{"formula": "Ag-Cu compound Ag2Cu3", "sg": "P4/mmm", "case": "(100) surface plane, 6.9 Å thick", "xc": "HISS", "density of states within about 0.2 eV of the Fermi level [states/eV per atom]": 0.206}
{"formula": "beta-GaTe", "case": "substitutional rhodium on the tellurium site (Rh_Te), substituted fraction x = 1/16", "xc": "rVV10", "substitution energy [eV]": 1.94}
{"formula": "L12 Pt3Sn", "sg": "Pm-3m", "case": "(111) surface, 6.9 Å film", "xc": "mTASK", "density of states within about 0.2 eV of the Fermi level [states/eV per atom]": 0.779}
{"formula": "Sn2Zr3Se8", "sg": "C2/m", "case": "(110) surface, 13.3 Å film", "xc": "HISS", "remark": "doubtful: it includes the strain energy of another functional's geometry", "surface energy [J/m²]": 0.37}
{"formula": "PtS2O8", "sg": "C2/m", "case": "neutral interstitial copper atom (Cu_i), 33-site supercell, all Δμ = 0 relative to the elemental phases", "xc": "r²SCAN+rVV10", "formation energy [eV]": -0.49}
{"formula": "MgNb2S4 (magnesium niobium sulfide)", "sg": "Pnnm", "xc": "DFT (PBEsol)", "lowest optical phonon at the zone centre (negative if imaginary) [cm⁻¹]": 58.07}
{"formula": "Ag4Sb3AsSe4", "sg": "Pm", "xc": "DFT (PBEsol)", "volume [Å³ per atom]": 27.5}
{"formula": "NiAu2Sn4", "sg": "C2/m", "case": "(110) surface, 7.7 Å film", "xc": "HSE12s", "work function [eV]": 4.36}
{"formula": "chalcopyrite CdSiAs2", "sg": "I-42d", "case": "substitutional molybdenum on the cadmium site (Mo_Cd), substituted fraction x = 1/8", "xc": "PBEsol+DMFT", "largest lasting moment of a d shell in the paramagnet [μB]": 0.818, "largest instantaneous moment of a d shell [μB]": 1.785}
{"formula": "Hf2PtS2Se4", "sg": "Cm", "xc": "rev-vdW-DF2", "hole mass (harmonic mean over directions) [m_e]": 0.403}
{"formula": "LaAuS2 (lanthanum gold sulfide)", "sg": "C2/m", "case": "substitutional praseodymium on the lanthanum site (Pr_La), substituted fraction x = 1/9", "xc": "HSE06 hybrid DFT", "remark": "4f levels left out", "theoretical widest gap near the Fermi level [eV]": 2.468, "theoretical gap between filled and empty levels [eV]": 2.468}
{"formula": "TiTaNb3", "sg": "P-1", "case": "neutral Ti-on-Nb antisite (next to 4 Nb, 2 Ta and 2 Ti), 30-atom cell, from the pure elements", "xc": "r2SCAN meta-GGA", "formation energy [eV]": 0.16}
{"formula": "Nb-W-Mo compound Nb2WMo6", "sg": "C2/m", "case": "(001) surface plane, 9.8 Å thick", "xc": "WC", "remark": "doubtful: it includes the strain energy of another functional's geometry", "surface energy [J/m²]": 3.35}
{"formula": "LiSrP (lithium strontium phosphide)", "sg": "P6_3/mmc", "xc": "r2SCAN meta-GGA", "volume [Å³ per atom]": 22.2}
{"formula": "D0c Pt3Al", "case": "substitutional tungsten on the platinum site (W_Pt) (site 1 of 2), 4.17% W-doped", "xc": "r2SCAN meta-GGA", "density of states within about 0.4 eV of the Fermi level [states/eV per atom]": 0.486}
{"formula": "NaCl-type PuSb(001) surface", "case": "6.2 Å thick", "xc": "r2SCAN meta-GGA", "density of states within about 0.2 eV of the Fermi level [states/eV per atom]": 0.275, "spin polarisation near the Fermi level [%]": 91.72, "largest spin moment on one atom [μB]": 5.087}
{"formula": "Ru-Ir-Rh-Co compound Ru2IrRhCo", "sg": "C2/c", "xc": "mBEEF", "remark": "doubtful: it includes the strain energy of another functional's geometry", "energy of mixing from Ru2Rh2Co and Ru2Ir2Co in the Immm structure [meV/atom]": -5.42}
{"formula": "ordered Mg0.2Cd0.8Se", "case": "(010)-oriented film, ~9 Å slab cut parallel to {110} of the cubic parent structure, with S occupying the outermost Se sites", "xc": "r2SCAN meta-GGA", "theoretical smallest direct gap [eV]": 2.092}
{"formula": "Ca-Pt-Al compound Ca2PtAl3", "sg": "R-3m", "case": "substitutional magnesium on the calcium site (Mg_Ca), 25% Mg-doped", "xc": "rev-vdW-DF2", "density of states within about 0.4 eV of the Fermi level [states/eV per atom]": 0.433}
{"formula": "MoBr4 (molybdenum bromide)", "sg": "C2/m", "xc": "r²SCAN+SOC", "largest spin moment on one atom [μB]": 0.899, "largest orbital moment on one atom, in size [μB]": 0.006}
{"formula": "Ta3B4", "sg": "Immm", "case": "S substituting for B (3-fold site), 1 in 20", "xc": "optPBE-vdW", "density of states within about 0.4 eV of the Fermi level [states/eV per atom]": 0.310}
{"formula": "Mn-Ir compound Mn3Ir", "sg": "Pm-3m", "case": "(111) surface plane, 6.2 Å thick", "xc": "HSE06 hybrid DFT", "remark": "doubtful: the run may have ended in a false, metastable or unconverged electronic or spin state", "density of states within about 0.2 eV of the Fermi level [states/eV per atom]": 0.347, "spin polarisation near the Fermi level [%]": -21.32, "largest spin moment on one atom [μB]": 3.959}
{"formula": "Pd-Al compound Pd5Al3", "sg": "P6_3/mcm", "xc": "vdW-DF3-opt1", "remark": "doubtful: the average over energy may be far from the value at the Fermi level itself, and can even change the other way", "density of states within about 0.4 eV of the Fermi level [states/eV per atom]": 0.332}
{"formula": "ordered NbAs0.5P0.5(010) surface", "sg": "Imm2", "case": "10.2 Å thick", "xc": "DFT (PBEsol)", "work function [eV]": 4.66}